## MoF6 adsorbed on bare monoclinic HfO2(001), coverage 0.95 per nm², intact
r²SCAN+rVV10 results
remark: partly dissociated, with a bond stretched by over 18%; the surface is metastable, as it has a lower form; at best metastable, as a reacted form is lower in r2SCAN+rVV10; a bond of the surface opens
length of the shortest adsorbate-to-surface F-Hf bond: 2.18 Å
length of the shortest adsorbate-to-surface Mo-O bond: 1.79 Å
largest change in Mo–F bond distance upon adsorption: 0.377 Å